Simulation summary

As measured, NaF (Fm-3m) has a shear modulus of 30.7 GPa and a Young's modulus of 76 GPa. With r2SCAN, we obtain for NaF (P63/mmc) a G-modulus of 33 GPa and a Young modulus of 82 GPa. With vdW-DF3-opt2, we obtain for matlockite-type SrBrF a net magnetization of 0.0 Bohr magnetons per atom. Calculations on fluorite-type UN<sub>2</sub> with r2SCAN+rVV10 yield a net magnetization of 0.0 Bohr magnetons per atom. Calculations on CeN<sub>2</sub>H<sub>2</sub>(0001) surface (P-3m1, No. 164) with r2SCAN+rVV10 yield an ionization potential (IP) of 4.3 eV. Measurements on NaAlO2 (R-3m) find a density of 3.61 g/cm³ (α-NaFeO2 type, high-pressure form, synthesised at 110 kbar and 900 C). Calculations on α-NaAlO<sub>2</sub> (R-3m, No. 166) with r2SCAN yield a density ρ of 3.64 g/cm^3, an E<sub>compound</sub> − E<sub>competing</sub> phases of 25 meV per atom and a cohesive energy per atom of 5.38 eV atom⁻¹. With r2SCAN, we obtain for YPd<sub>2</sub>Cu<sub>2</sub>Ag (Imm2, No. 44) a ΔE<sub>f</sub> of -0.5 eV atom⁻¹. Calculations on TiRe<sub>4</sub>OsN<sub>2</sub>(10-10) surface (P-6m2, No. 187) with r2SCAN yield a surface energy σ of 3.2 J/m^2. Calculations on the proton form of germanium-substituted GaPO<sub>4</sub> of framework type ATO with our DFT code (PBE-D4) yield a NH<sub>3</sub> binding strength of 126 kJ/mol, a H<sub>2</sub>O binding strength of 73.0 kJ/mol, a PH<sub>3</sub> binding strength of 55.0 kJ/mol and a D<sub>f</sub> of 3.9 angstrom. Calculations on LaScSi (I4/mmm, No. 139) with r2SCAN yield a ΔE<sub>f</sub> of -0.7 eV atom⁻¹. Calculations on Sn in Al28Ga18In2N48 at +2% strain with VASP (PBEsol, Makov-Payne) yield a depth of the (+/−) charge transition level of -0.379 eV, a correlation energy (U) of 0.842 eV and a photoionization energy of 0.738 eV. With an estimate of Eu²⁺'s light (r2SCAN+U ΔSCF and a learned potential's force constants, scaled to measurement), we obtain for SrAlF<sub>5</sub> (C2/c, No. 15) an estimated photon energy of the 5d–4f luminescence of divalent europium of 3.33 eV. With r2SCAN, we obtain for LiZn2GaO4 (Cmc21) a net magnetization of 0.0 Bohr magnetons per atom. With r2SCAN+rVV10, we obtain for LiPt(210) surface (Pm-3m, No. 221) a work function of 3.9 eV. With r2SCAN, we obtain for Ho<sub>3</sub>Pt<sub>3</sub>In<sub>3</sub>H (P-6, No. 174) a density ρ of 12.20 g/cm^3 and a density of states at the Fermi level of 0.641 per eV per atom. Calculations on a 10 um, 1E16/cm3 doped 3C-AlGaN<sub>2</sub> drift region with PBE bands corrected to HSE06 with PBE electron-phonon scattering, in energy-diffusion and device equations yield an electrical breakdown voltage of 1990 V. Calculations on GeO(SO4) (C2/c) with an optimally tuned hybrid with spin-orbit coupling yield a computed E<sub>gap</sub> of 7.0 eV. With rev-vdW-DF2, we obtain for K2CuTeCl2 (P4/nmm) an atomic volume of 30 Å³/atom. Calculations on Cu<sub>2</sub>Zn<sub>2</sub>S<sub>3</sub> (P3m1, No. 156) with r2SCAN yield a ΔE<sub>f</sub> of -0.6 eV atom⁻¹. Calculations on SmRuGe (P4/nmm, No. 129) with PBEsol (remark: 4f moments left out) yield a net magnetization of 0.0 Bohr magnetons per atom. Calculations on BaHf2Pd2 (I4/mmm) (no spin) with r2SCAN yield an atomic volume of 23 Å³/atom. Calculations on Sc<sub>2</sub>Ir (I4/mmm, No. 139) with PBE yield a computed E<sub>gap</sub> of 0.0 eV. In experiments on RbCdF3 (Pm-3m), the density is 4.971 g/cm³ (perovskite (cubic), 298 K, X-ray). Calculations on cubic RbCdF<sub>3</sub> with r2SCAN yield a density ρ of 4.92 g/cm^3, an E<sub>compound</sub> − E<sub>competing</sub> phases of -13 meV per atom and a cohesive energy per atom of 3.60 eV atom⁻¹. Calculations on a neutral Zn vacancy defect (VZn) in Pt<sub>2</sub>CuZn (P4/mmm, No. 123) with r2SCAN yield a change in net magnetic moment per vacancy of 0.00 μ_B. With r2SCAN+rVV10, we obtain for LiRuGa<sub>2</sub>(331) surface (Fm-3m, No. 225) a surface energy σ of 1.3 J/m^2.